First-principles data

crystal; case; theory; remark; result
substitutional F at the O site in a-InGaZnO with In:Ga:Zn = 5:1:6; original local environment of the O site: 2 Zn at 2.02 and 2.24 Å, 2 In at 2.14 and 2.36 Å; DD-PBE0; "a learned potential made the glass; not checked against measurements; one site in one model; the ion has left its site, so it's more like an interstitial near a neutral vacancy"; transition level below conduction band (+1/-1) -0.49 eV
a-In–Ga–Zn–O with cation ratio In:Ga:Zn = 2:1:1; O atom (neighbours Zn at 1.90 Å (which has 4 O), Ga at 1.97 Å (5 O), In at 2.05 Å (6 O)), pristine structure from quench run 3, 1 eV line broadening, absolute energy scale set by the measured peak of ZnO; r²SCAN with half a core hole; "not checked against measurements; a learned potential made the glass"; "peak cross-section of the O K-edge absorption (1st of 4 peaks) 0.97 Mb; peak cross-section of the O K-edge absorption (2nd of 4 peaks) 0.73 Mb; peak cross-section of the O K-edge absorption (3rd of 4 peaks) 0.79 Mb; peak cross-section of the O K-edge absorption (4th of 4 peaks) 0.51 Mb"
Mo(110) (bare) against a-Si3N4 terminated by NH2 at 4.3 per nm² and NH at 4.3 per nm²; "initial uptake of MoCl5 after the inhibitor 1,2,4-triazole (100 Pa; a full layer wherever it stays), P_prec = 10 Pa"; transition-state theory on optB88-vdW//r²SCAN+rVV10 (no better than guessing on published processes); "r2SCAN+rVV10 missed its lab check on sticking probabilities; first steps on ideal surfaces, not a film's selectivity; one patch of a glass that a learned potential made; the limits are for a further step that takes 1 s or no time; the slab has a lower form; this approach missed its lab check on selectivity; uptake on Mo(110) may be too high; uptake on Si3N4 may be too high"; "lower limit of log10 of the uptake rate on Mo(110) over that on Si3N4 (400 °C) 12.6; lower limit of log10 of the uptake rate on Mo(110) over that on Si3N4 (550 °C) 11.4; upper limit of log10 of the uptake rate on Mo(110) over that on Si3N4 (400 °C) 16.7; upper limit of log10 of the uptake rate on Mo(110) over that on Si3N4 (550 °C) 14.7"
gaseous MoO(Me-amd)⁺; singlet, cation of: (N,N'-dimethylacetamidinato)oxomolybdenum; B2GP-PLYP-D3(BJ)//ωB97X-D3(BJ); -; electronic energy of the triplet relative to the singlet 0.22 eV
MoCl4···SiHCl3 precursor complex on the gas-phase silylation pathway to Mo(SiCl3)Cl3 + HCl; spin triplet; r²SCAN-D4//ωB97X-D3(BJ); not checked against measurements; enthalpy at 298 K relative to the separated reactants -7.2 kJ/mol
SiCl2(CH3)2(ads) → SiCl(CH3)2(ads) + Cl(ads) on the Cu(111) surface; -; harmonic transition-state theory on RPBE//rev-vdW-DF2; -; "log10 of the backward rate constant in s⁻¹ (300 °C, per site at unit coverages) 3.0; log10 of the reaction probability per collision from the gas (300 °C) -18.5"
amorphous HfO2 with 6.7 OH per nm²; "C atom (in C11H24HfN3; bonded to H, 2 C and Hf; one of 5 alike) of reacted HfCp(NMe2)3 (split into C9H17HfN2 (on O) and C2H7N (with H from the slab, with no bond to the surface)), coverage 0.84 per nm²"; PBEsol ΔSCF on r²SCAN+rVV10 geometries; "not checked against measurements; one small patch, and a learned potential made the glass; other products may be lower"; core-level C 1s binding-energy shift (relative to C bonded to H, 2 C and Hf in gaseous HfCp(NMe2)3) -1.69 eV
amorphous SiO2 functionalized with Si-CH3 at 4.1 groups per nm²; etch step (*O)2Si(CH3)2 + HF(g) + HF(g) → (*O)SiF(CH3)2 + *OH + HF(g) (HF breaking the Si-O back bond, with a second HF as the proton's relay), fourfold-coordinated Si, initially 1.64/1.65 Å from its O neighbors and 1.84/1.85 Å from its C neighbors, 1.65 Å bond dissociates, 1.45 nm² simulation cell; r²SCAN+rVV10; "not checked against measurements; may include the release of crowding strain; one patch of a glass that a learned potential made; one site of one small amorphous model"; "reaction energy (from the separated reactants to the separated products) -0.71 eV; reaction energy (from the separated reactants to the adsorbed products, before desorption) -0.95 eV"